DFT results

Formula & Symmetry & experiment & Theory & Result \\
\hline
orthorhombic BiCl$_3$ (bismuth chloride) & No. 58 & BiCl3 (phase not stated): formation enthalpy -379.1 kJ/mol (298 K) & r2SCAN+D4 & E$_f$ -1.19 eV/atom \\
cubic intermetallic LuTl & No. 221 & - & DFT-r2SCAN & density 12.33 g/cm^3; energy above the convex hull of competing phases 30 meV per atom; cohesive energy per atom 3.51 eV/atom; Fermi-level density of states 0.72 per eV per atom \\